Calculated properties

Crystal & Space group & System & Functional & Result \\
\hline
BeSeO$_{3}$·H$_{2}$O & P2$_{1}$2$_{1}$2$_{1}$ & point defect Li$_\text{Be}$ & DD-RSH-CAM & transition level above valence band (+1/0) 2.06 eV; transition level below conduction band (+1/0) 6.84 eV; transition level above valence band (0/-1) 2.47 eV; transition level below conduction band (0/-1) 6.43 eV \\
YCrO$_{4}$F(100) surface & C2/m & outermost layer O, subsurface F and Cr & r2SCAN & surface energy 0.55 J/m2 \\
Li3As & P63/mmc & (0001) surface, ending in Li over LiAs, from the bulk band edges & HSE06 & electron affinity 2.10 eV \\
α-quartz silica & P3$_{2}$21 & S$_\text{O}$–Mg$_\text{Si}$ pair & HSE06 & transition level above valence band (+2/0) 2.61 eV; transition level below conduction band (+2/0) 5.17 eV; transition level above valence band (0/-1) 4.04 eV; transition level below conduction band (0/-1) 3.75 eV; transition level above valence band (-1/-2) 4.42 eV; transition level below conduction band (-1/-2) 3.36 eV \\